compound  system  theory  specific surface energy [J m-2]
α-CaGe₂  (112̄0)-oriented surface, 6.0 Å film  PET-MAD-S 1.6 (machine-learned potential)  0.9